compound & space group & system & method & remark & result \\
\hline
Cu$_{3}$SiTe$_{4}$ & No. 121 & neutral missing tellurium atom (V$_\text{Te}$), 32 atoms/cell & r²SCAN+SOC & - & mean density of states in a window of roughly ±0.4 eV centred on E$_{F}$ 0.386 states/eV per atom \\
Ti8Ta2C5 & P-1 & neutral Ta vacancy, 30-atom cell, from the pure elements & r²SCAN+SOC & doubtful: it includes the strain energy of another functional's geometry & energy of formation 4.0 eV \\
Ge3Si & I-42d & (110) surface, 15.9 Å film, hydrogen-capped & r²SCAN+D3(BJ) & - & calculated lowest direct bandgap 1.110 eV \\
Na$_{2}$PdS$_{2}$ & No. 36 & substitutional calcium on the sodium site (Ca$_\text{Na}$) (7-fold site), site fraction 1/12 & PET-OMat-S+D3(BJ) (machine-learned potential) & - & substitution energy E$_{sub}$ -1.7 eV \\